First-principles data

Q: What does r2SCAN+U+rVV10 give for a (0 1 -1) slab of Cu7Al2O10 (copper aluminum oxide) (No. 2) (remark: may be polar)?
A: The surface energy is 1.99 J/m².